{"formula": "SrCeO3 (strontium cerate)", "sg": "P3m1, No. 156", "case": "(0001)-plane biaxial strain: -3%", "xc": "HSE06 hybrid DFT", "calculated smallest valence-to-conduction band gap at the same k-point [eV]": 3.670}
{"formula": "Mg2ZnO3", "sg": "P-3m1, No. 164", "case": "+2% uniaxial deformation along [0001]", "xc": "DFT (PBE)", "mean transverse normal strain [%]": -0.374}
{"formula": "Ta2O5 (tantalum pentoxide)", "sg": "Cmmm, No. 65", "lab value": "Ta2O5 (phase not stated): formation enthalpy = -2040 kJ/mol (298 K)", "xc": "DFT (PBEsol)", "heat of formation [eV/atom]": -2.90}
{"formula": "YZrFe2Co2", "sg": "Imm2, No. 44", "xc": "MACE-MPA-0 (machine-learned potential)", "volume [Å³ per atom]": 15.0}
{"formula": "SiTi", "sg": "I-4m2", "lab value": "SiTi (orthorhombic, Pnma): formation enthalpy = -39.2 kcal/mol", "xc": "PET-OMAD-S (machine-learned potential)", "heat of formation [eV/atom]": -0.31}
{"formula": "TaVN2", "sg": "P4/mmm, No. 123", "case": "at 2.5 gigapascals", "xc": "r2SCAN+rVV10", "density of states within about 0.2 eV of the Fermi energy [states/eV per atom]": 0.694, "average Fermi velocity [10⁵ m/s]": 4.902}
{"formula": "Ag2PtGa", "sg": "F-43m", "xc": "DFT (PBE)", "density of states within about 0.2 eV of the Fermi energy [states/eV per atom]": 0.341, "average Fermi velocity [10⁵ m/s]": 10.25, "orientationally averaged unscreened plasma frequency [eV]": 7.643, "direction-averaged resistivity scaling figure of merit (ρ0λ) [10⁻¹⁶ Ω m²]": 8.789, "stiffness matrix element C11 [GPa]": 126.4, "stiffness matrix element C12 [GPa]": 127.1}
{"formula": "SnCd3Se2Te2", "sg": "P4mm, No. 99", "case": "(001)-plane biaxial strain: +1%", "xc": "rev-vdW-DF2", "density of states within about 0.2 eV of the Fermi energy [states/eV per atom]": 0.246, "strain energy per atom [meV/atom]": 1.564, "average in-plane stress (tensile positive) [GPa]": 1.096}
{"formula": "Cd5ZnSe6", "sg": "R3, No. 146", "xc": "DFT-LDA", "calculated energy band gap [eV]": 0.32}
{"formula": "AgCu2Sn", "sg": "Pmmn, No. 59", "xc": "DFT-LDA", "density of states within about 0.2 eV of the Fermi energy [states/eV per atom]": 0.259}
{"formula": "InGaAsSb", "sg": "P3m1, No. 156", "xc": "PET-OMAD-S (machine-learned potential)", "stiffness matrix element C44 [GPa]": 21.01}
{"formula": "MgP2SnS6", "case": "sheet, isotropic in-plane strain of +0.8%", "xc": "HSE06@PBE", "calculated smallest valence-to-conduction band gap at the same k-point [eV]": 3.175}
{"formula": "In2GaAlSbAs3", "sg": "Cm", "case": "-4.5% uniaxial strain along [100], other dimensions held", "xc": "DFT (PBEsol)", "strain energy per atom [meV/atom]": 20.34, "uniaxial stress (tension positive) [GPa]": -5.249}
{"formula": "W2Ni3Si", "sg": "P6_3/mmc, No. 194", "case": "-0.5% uniaxial deformation along [0001]", "xc": "DFT (PBE)", "mean transverse normal strain [%]": 0.134}
{"formula": "NaBiZr2O6", "sg": "P4/mmm, No. 123", "xc": "WC", "volume [Å³ per atom]": 13.9}
{"formula": "GeSi2O6", "sg": "C2", "case": "+0.5% uniaxial strain along [010]", "xc": "DFT (PBEsol)", "calculated energy band gap [eV]": 4.51}